Compound; Space group; Method; V/N [Å^3/atom]
Sn6PbLa3; Cmmm, no. 65; r2SCAN; 29.2
TaRuO4; I4_1md, no. 109; r2SCANh; 11.2